Calculated properties

SiI₃/Mo(111) was studied in r2SCAN+rVV10//rev-vdW-DF2 (remark: the same calculation in rev-vdW-DF2 missed its lab check; some starts fell apart, so it may be short-lived), where its formation energy (against HI(g), SiH4(g) and H2(g)) equals -5.89 eV.

CH₃C(O)C(CH)CH₂/Ru(101̄1) was studied in optB88-vdW//rev-vdW-DF2 (remark: the same calculation in rev-vdW-DF2 missed its lab check), where its formation energy (against CH4(g), H2O(g) and H2(g)) equals 3.37 eV.

an H2O impurity (one molecule, intact or as two OH) in amorphous 4:2:3 In-Ga-Zn oxide (at a site beside a void where it rests at charge 0 as two hydroxyls, with O bonded to Zn at 2.12 Å, In at 2.18 Å, In at 2.21 Å, and O bonded to In at 2.19 Å, In at 2.25 Å, In at 2.43 Å, Fermi level at the conduction band minimum, against water vapour) was studied in DD-PBE0 (remark: a learned potential made the glass; not checked against measurements, and a related check on crystals missed; without dispersion; one site in one model), where its formation energy (charge 0) equals -0.92 eV.

Within rev-vdW-DF2, CHCHCHC adsorbed on Si-terminated ZrSi2(021) (axes c < a < b) (remark: this method missed its lab check) is found to have a formation energy (against CH4(g) and H2(g)) of 4.20 eV.

Within rev-vdW-DF2, the RuH₂(PF₃)₂ adsorbate on the aluminum-terminated (100) face of RuAl already covered by 7.4 additional aluminum atoms per square nanometer (1.07 nm² cell) (remark: this method missed its lab check on clean surfaces) is found to have a formation energy (against Ru(s), HF(g), PH3(g) and H2(g)) of -6.36 eV.

Within DFT-HSE06, the Cl_O defect in a-Ga-Zn-O (Ga/Zn = 1/2) (at an O site originally bonded to Ga at 1.85 Å, Zn at 1.97 Å, Zn at 2.02 Å, Zn at 2.12 Å, Fermi level at the conduction band minimum, against ½Cl2 and ½O2) (remark: a learned potential made the glass; not checked against measurements; one site in one model; the ion has left its site, so it's more like an interstitial near a neutral vacancy) is found to have a formation energy (charge -1) of 2.05 eV.

Within r2SCAN+rVV10//rev-vdW-DF2, Al(C2H5)3Cl adsorbed on Al-terminated Al3Ti(110) (remark: the same calculation in rev-vdW-DF2 missed its lab check) is found to have a formation energy (against Al(s), CH4(g), HCl(g) and H2(g)) of 2.36 eV.

Within HISS, an N vacancy near the interface of Si4O5N2 on Si(001) (2.1 Å into the amorphous Si4O5N2 from interface 1, at a site bonded to 3 Si, Fermi level at the VBM of Si, against N2 molecules) (remark: one site in one model; the defect moves or rebonds away from this site; not checked against measurements) is found to have a formation energy (charge +1) of 3.12 eV.

Within r2SCAN+rVV10//rev-vdW-DF2, SiI3 adsorbed on Ni/Si-terminated NiSi(111) (remark: the same calculation in rev-vdW-DF2 missed its lab check) is found to have a formation energy (against HI(g), SiH4(g) and H2(g)) of -3.86 eV.

Within optB88-vdW//rev-vdW-DF2, N(CH₃)₂ on Si-terminated NbSi₂(101̄2) (remark: the same calculation in rev-vdW-DF2 missed its lab check) is found to have a formation energy (against CH4(g), NH3(g) and H2(g)) of 0.50 eV.

Within rev-vdW-DF2, MoHCp adsorbed on Mo/N-terminated β-Mo2N(001) (remark: this method missed its lab check) is found to have a formation energy (against Mo(s), CH4(g) and H2(g)) of 4.29 eV.

CH₂C on Al-terminated Al₃Ta(110) was studied in r2SCAN+rVV10//rev-vdW-DF2 (remark: the same calculation in rev-vdW-DF2 missed its lab check), where its formation energy (against CH4(g) and H2(g)) equals 2.84 eV.

CCHCHCHC adsorbed on Si-terminated TaSi2(10-12) was studied in RPBE//rev-vdW-DF2 (remark: the same calculation in rev-vdW-DF2 missed its lab check), where its formation energy (against CH4(g) and H2(g)) equals 7.10 eV.

Within DFT-HSE06, missing oxygen atom in amorphous In-Ga-Zn oxide with In, Ga and Zn in the atomic ratio 2:1:2 (mean over 4 sites with 2 In + 1 Zn around the O site, Fermi level at the conduction band minimum, against ½O2) (remark: a learned potential made the glass; not checked against measurements) is found to have a formation energy (charge +2) of 2.83 eV.

Within DFT-r2SCAN, F on O's site in amorphous In-Ga-Zn oxide (In:Ga:Zn = 2:2:1) (at an O site originally bonded to In at 2.10 Å, In at 2.11 Å, In at 2.16 Å, In at 2.65 Å, Fermi level at the conduction band minimum, against ½F2 and ½O2) (remark: a learned potential made the glass; not checked against measurements; one site in one model; includes a lasting rearrangement of the glass) is found to have a formation energy (charge +1) of -1.18 eV.

an O vacancy near the interface of SiO₂ on Si₀.₅Ge₀.₅(001) strained to Si (5.6 Å into the amorphous SiO2 from interface 2, at a site bonded to 2 Si, Fermi level at the VBM of Si0.5Ge0.5, against O2 molecules) was studied in DFT-r2SCAN (remark: one site in one model; not checked against measurements), where its formation energy (charge 0) equals 5.86 eV.